An O atom (neighbours Zn at 1.89 Å (which has 4 O), In at 2.19 Å (6 O), In at 2.21 Å (5 O), In at 2.27 Å (5 O); 3.0 Å from the defect) at an O vacancy (charge 0; the missing O was bonded to 3 In and 1 Zn; nearest metals In at 2.0 Å, In at 2.1 Å, Zn at 2.5 Å, In at 2.7 Å and Zn at 2.9 Å) in amorphous 3:1:1 indium-gallium-zinc oxide (spectrum broadened by 1 eV, photon energies calibrated using the experimental ZnO peak) was studied in r2SCAN with a full core hole (remark: not checked against measurements; a learned potential made the glass; it may ionize in a larger cell), where its cross section at the 1st of 2 maxima in the O K-edge NEXAFS spectrum equals 0.90 Mb and its oxygen K-edge photoabsorption cross section at peak 2 of 2 equals 0.81 Mb.
Within LAK on r2SCAN geometries, a Ga atom (bonded to 4 O; 3.01 Å from the defect) at an O vacancy holding one H (charge -1; as H on metal; the missing O was bonded to 1 In and 2 Ga; nearest metals Ga at 1.6 Å, Ga at 2.0 Å, In at 2.2 Å, Ga at 3.3 Å and Ga at 3.3 Å) in non-crystalline In-Ga oxide of metal composition In:Ga = 1:5 (remark: such values missed their lab check; a learned potential made the glass; metals trap two of the electrons, and in HSE06 such forms are almost never as stable as charge +1) is found to have a gallium-71 quadrupolar coupling C_Q of 23.9 MHz.
The complex formed by tantalum incorporated on the hafnium sublattice and barium incorporated on the hafnium sublattice in monoclinic HfO2 (#14) (spin-polarized, total moment 1 μB at charge state 0 and 0 μB at charge state -1, not the lowest-energy structure but a metastable one at charge state -1) was studied in DD-r2SCAN (remark: one charge is never the lowest (negative U); such barriers missed their lab check, and real ones can be far lower), where its Eb,n (classical, CC diagram, q = 0 before capture) equals 1.26 eV and its electron capture barrier from Marcus theory (initial charge state 0) equals 1.69 eV.
Within harmonic transition-state theory on RPBE//rev-vdW-DF2, the surface step MoO(OH)Br2* → MoOBr2* + OH* on molybdenum/silicon-terminated tetragonal MoSi2(110) is found to have a log10 of the forward rate constant in s⁻¹ at 200 °C of 3.2, a log10 of the forward rate constant in s⁻¹ at 300 °C of 4.8, a log10 of the forward rate constant in s⁻¹ at 400 °C of 5.9 and a log10(k_rev/s⁻¹) at 300 °C, per site at unit coverages of 7.2.
Within r2SCAN+rVV10//rev-vdW-DF2, the reaction Mo(Cp)* + H* → Mo* + CpH* on Mo/N-terminated β-Mo2N(001) (remark: the same calculation in rev-vdW-DF2 missed its lab check; a lower minimum lies just before the saddle; only an estimate, as no saddle converged) is found to have an activation barrier with respect to the separately adsorbed reactants of 1.74 eV.
Tc-substituted 2H-WSe2 (P63/mmc, 4.17% of W replaced, N_Tc = 6.7×10²⁰ cm⁻³) (bulk vdW solid, neutral dopant array, undoped-host lattice parameters from r2SCAN+rVV10, site point group mm2, SOC off) was studied in LAK on r2SCAN+rVV10 geometries (remark: not checked against measurements; another form is close in energy, and other methods may prefer it), where its calculated band centre of the majority-spin Tc d impurity band in the band gap above the VBM equals 0.66 eV, its calculated onset of the majority-spin Tc d-derived gap states above the VBM equals 0.54 eV, its calculated top of the spin-majority Tc d states within the gap relative to the valence band maximum equals 0.72 eV, its fractional occupation of the majority-spin Tc d level within the gap equals 100 % and its Tc contribution to the Tc d level within the band gap, majority-spin channel equals 31 %.
Within r2SCAN+rVV10, Mo/ML-WS2 (single adatom) at 3% biaxial tension is found to have a shortest interatomic distance to S at the top of the lowest hopping barrier of 2.29 Å, a height above the topmost atom of the clean surface at the saddle point of the lowest-barrier hop of 0.87 Å, a q_Bader(TS), lowest-barrier hop of 0.88 e and a Hirshfeld spin moment (absolute value) of the diffusing adatom at the top of the lowest hopping barrier of 1.70 μB.
Li migration by the vacancy mechanism in RuSi (Pm-3m) (on Si's site, paired with a vacancy of Si, rich limits set by the pure elements or spontaneous vacancies, ignoring other compounds) was studied in r2SCAN (remark: this method missed its lab check; may not be converged with the cell's size; diffusion in real samples may be far faster), where its activation energy of diffusion with equilibrium vacancies, Ru-rich equals 2.72 eV and its activation energy of diffusion with equilibrium vacancies, Si-rich equals 2.99 eV.
Within HSE06, the complex formed by magnesium incorporated on the boron sublattice and carbon incorporated on the boron sublattice in h-BN (at the measured lattice, charge +1, spin 1/2, about C1 symmetry, nucleus: N with 2 B at 1.42 to 1.43 Å and 1 Mg at 1.97 Å, with the most spin) is found to have a ¹⁴N isotropic hyperfine coupling constant of 45.3 MHz, a ¹⁴N anisotropic hyperfine constant b (A∥ = a + 2b) of 29.1 MHz, a ¹⁴N quadrupole coupling constant e²qQ/h of 3.20 MHz, a nuclear quadrupole coupling asymmetry η of 0.48, a site spin magnetisation (Voronoi-cell integration) of 0.564 electrons and an atomic s spin population ρs (PAW sphere) of 0.023 electrons.
The reaction Si-Si + HCl → Si-Cl + H-Si of one molecule with one Si-Si bond in amorphous SiOₓ with x = 1.75 (modelled as Si40O70) (at one 2.35 Å bond picked for a low transition state, with the attacked Si bonded to 3 O and 1 Si, and the leaving Si to 3 O and 1 Si at angles of 102°, 103° and 132° to the bond) was studied in transition-state theory on r2SCAN+rVV10 (remark: not checked against measurements; the glass is a bond-switching model; the highest of 2 saddles; no tunnelling or back reaction), where its log10 prefactor (s⁻¹, incl. ZPE term, 25 °C) equals 13.0, its log10 of the first-order rate constant in s⁻¹ at 400 °C for a molecule adjacent to the bond equals 2.8, its common logarithm of the rate per bond in s⁻¹ at sorption equilibrium with 1 bar of gas at 400 °C equals -1.6, its log10 prefactor (s⁻¹, incl. ZPE term, 400 °C) equals 12.7, its log10 of the first-order rate constant in s⁻¹ at 900 °C for a molecule adjacent to the bond equals 6.9 and its common logarithm of the rate per bond in s⁻¹ at sorption equilibrium with 1 bar of gas at 900 °C equals 1.6.
the process NH2OH + Si(SiH3)4 → Si(ONH2)(SiH3)3 + SiH4 in the aqueous phase (un-ionized molecules at 1 M in pure water, without explicit solvation) was studied in ωB97M-V/C-PCM//B3LYP-D4 (remark: checked against only a few measurements), where its ΔG at 25 °C equals -44.8 kJ mol⁻¹.
The ligand transfer F* + Ga(NMe2)3 → NMe2* + GaF(NMe2)2, which hands NMe2 to a top In atom (originally bonded to 6 F) on (01-12) facet of InF3 (lateral cell area of 1.17 nm²) was studied in HSE06-D3(BJ)//r2SCAN+rVV10 (remark: not checked against measurements), where its reactant adsorption energy before reaction (negative means binding) equals -2.92 eV, its ΔE_rxn (separated reactants → adsorbed products, before desorption) equals -2.14 eV and its ΔE_rxn (separated reactants → separated products, lowest-energy surface configuration found) equals -0.47 eV.
ScI3* + H* → ScI2* + HI* on Al/Sc-terminated Al3Sc(111) with 10.3 H/nm² precoverage (simulation cell of 1.16 nm² in the surface plane) was studied in harmonic transition-state theory on RPBE//rev-vdW-DF2 (remark: the path's real top is probably higher; only an estimate, as no saddle converged; may be too fast, as any rise to the separated fragments isn't counted), where its log₁₀(k1/s⁻¹), forward step, per site with θ = 1 for each adsorbed reactant, T = 200 °C equals -8.1, its log₁₀(k1/s⁻¹), forward step, per site with θ = 1 for each adsorbed reactant, T = 300 °C equals -4.1 and its log₁₀(k1/s⁻¹), forward step, per site with θ = 1 for each adsorbed reactant, T = 400 °C equals -1.3.
An In atom (bonded to 5 O; 2.26 Å from the defect) at an O vacancy holding one H (charge +1; as H on metal; the missing O was bonded to 4 In; nearest metals In at 2.1 Å, In at 2.2 Å, In at 2.3 Å, In at 2.8 Å and In at 3.8 Å) in amorphous 4:1:1 indium-gallium-zinc oxide was studied in HSE06 on r2SCAN geometries (remark: such values missed their lab check, which had only other elements; a learned potential made the glass), where its nuclear quadrupole interaction constant C_Q(¹¹⁵In) equals 264 MHz.
An O atom (bonded to 2 Ga and 1 Zn; 3.17 Å from the defect) at interstitial H (charge -1; as H on metal; nearest metals Zn at 1.6 Å, Ga at 2.1 Å, Ga at 2.4 Å, Zn at 3.0 Å and Zn at 3.1 Å) in non-crystalline Ga-Zn oxide of metal composition Ga:Zn = 1:1 was studied in LAK on r2SCAN geometries (remark: such values missed their lab check; a learned potential made the glass; usually not the lowest form at this charge), where its ¹⁷O quadrupolar coupling constant C_Q equals 5.20 MHz.
Within DD-r2SCAN, Hf on Al's site next to Hf on Al's site in θ-Al2O3 (C2/m) (in its lowest form at each charge) (remark: not checked against measurements) is found to have a (0/+) charge transition level above the VBM of 6.51 eV, a pressure coefficient of the energy separation from the VBM up to the (+1/0) level of -8 meV/GPa and a pressure coefficient of EC − ε(+1/0) of 53 meV/GPa.
Within ωB97M-V//ωB97X-D3(BJ), the reactant complex of the gas-phase abstraction Ni(tmeda)Cl2 + O → Ni(CH3N(CH3)CH2CHN(CH3)CH3)Cl2 + OH (triplet; tmeda: tetramethylethylenediamine) (remark: not checked against measurements) is found to have a ΔH_298 with respect to the isolated reactants of -62.2 kJ mol⁻¹.
an interstitial Y in organosilicate glass (SiCOH) with CH2 making up a quarter of the inter-silicon bridges (charge q = +2, EF − E_VBM = Eg/2, mean of the per-cell minimum-energy sites) was studied in r2SCAN+rVV10 on r2SCAN geometries (remark: not checked against measurements; the glass is a bond-switching model), where its dissolution energy relative to bulk Y equals 0.88 eV and its solution energy referenced to the isolated Y atom equals -3.46 eV.
GaP (F-43m) with Al replacing 3.12% of the Ga atoms (7.7×10²⁰ cm⁻³) (periodic charge-neutral doping, pristine r2SCAN lattice constants, SOC not included) was studied in TASK on r2SCAN geometries (remark: not checked against measurements), where its conduction valley offset ΔEL from the band edge (undoped host) equals 0.232 eV, its L-valley energy shift with respect to the CB edge due to doping equals 0.023 eV, its Ec(Γ) − E_CBM in the undoped host equals 0.797 eV and its conduction valley shift (EΓ − Ec)_doped − (EΓ − Ec)_undoped equals 0.086 eV.
A Zr atom (bonded to 6 O at 1.96 to 2.52 Å; 1.8 Å from the defect's centre; 2.3 Å into the amorphous Hf0.5Zr0.5O2 from the interface) at an O vacancy (charge +2; 2.7 Å into the amorphous Hf0.5Zr0.5O2 from the interface) in a stack of Hf0.5Zr0.5O2 on SiO2 (both amorphous) was studied in r2SCAN ΔSCF on HSE06 geometries (remark: atoms' shifts narrowly missed their lab check; one small model of the interface; includes a wider rearrangement of the stack; atoms move off their sites), where its Zr 3d CLS vs. the same atom with the defect absent equals 0.32 eV.
The complex formed by fluorine incorporated on the carbon sublattice and a carbon-on-silicon antisite in 4H-SiC (on h-site Si and k-site C, then h-site C and h-site Si after taking an electron, spin moment 1 μB for charge -2 and 0 μB for charge -3, metastable state at charge -3) was studied in DD-r2SCAN (remark: one charge is never the lowest (negative U); such values missed their lab check), where its Franck-Condon photoionization energy for electron release from charge -3 equals 0.68 eV and its Eem for hole capture at q = -3 (vertical, if radiative) equals 2.82 eV.
An O atom (bonded to 3 In and 1 Zn at 1.96 to 2.22 Å) in amorphous 3:2:1 indium-gallium-zinc oxide (non-defective cell, melt-quench realization 5) was studied in HSE06 on r2SCAN geometries (remark: such values missed their lab check; a learned potential made the glass), where its ¹⁷O quadrupolar coupling constant C_Q equals 1.93 MHz.
Silver incorporated on the silicon sublattice in beta-Si3N4 (#176) (charge -1, spin 1, about Cs symmetry, nucleus: Si with 4 N at 1.67 to 1.74 Å, 3.2 Å from the atom with the most spin) was studied in r2SCAN on HSE06 geometries, where its site spin magnetisation (Voronoi-cell integration) equals 0.002 electrons.
Within transition-state theory on RPBE-D3(0) on r2SCAN+rVV10 geometries, one Br atom on free-standing monolayer 1H-MoS2 with O in place of one S of the upper face (remark: not checked against measurements; bonds of the sheet break open; new bonds form within the sheet; the atom probably desorbs more easily than it passes; rough, by a factor of ten or more; no tunnelling) is found to have a base-10 log of the rate constant for penetrating the sheet in s⁻¹, from the site reached on landing from above, at 25 °C of -134.5 and a base-10 log of the rate constant for penetrating the sheet in s⁻¹, from the site reached on landing from above, at 400 °C of -53.4.